DFT results

Q: What does GW (G0W0@PBE) give for AlSb?
A: The calculated band-gap energy is 1.76 eV.
When it is measured, the band gap is 1.6 eV (zincblende, 0 K).

Q: What does optB88-vdW give for orthorhombic ordered Mg0.5Zn0.5S0.75Se0.25 (Amm2) ((100) biaxial strain, ε = +1%)?
A: The calculated band-gap energy is 2.03 eV.